AlPdZrLi in No. 216
functional: PBEsol+DMFT
largest lasting moment of a d shell in the paramagnet: 0.007 μB
largest instantaneous moment of a d shell: 0.826 μB

ordered Cd$_{0.75}$Hg$_{0.25}$S$_{0.75}$Te$_{0.25}$ in No. 156, under an applied pressure of 4 GPa
functional: MS2
volume: 26 Å³/atom